First-principles data

Task: estimate the PBEsol on r2SCAN geometries result for Si on Mo's site (0.3 Å into the electrode from the electrode's outer plane; nearest its centre are Si at 0.0 Å, Mo at 2.5 Å and Mo at 2.6 Å) in a stack of amorphous Al2O3 between Mo(110) electrodes with 6.2 more O per nm² (remark: atoms' shifts narrowly missed their lab check; one small model of the interface; the stack has a lower, rebuilt form).
Answer: change in initial-state Mo 3d binding energy caused by the defect at one atom 3.4 Å from its centre -0.04 eV, change in initial-state O 1s binding energy caused by the defect at one atom 3.7 Å from its centre -0.25 eV, change in initial-state O 1s binding energy caused by the defect at one atom 3.9 Å from its centre 0.05 eV and change in initial-state Al 2p binding energy caused by the defect at one atom 3.9 Å from its centre -0.32 eV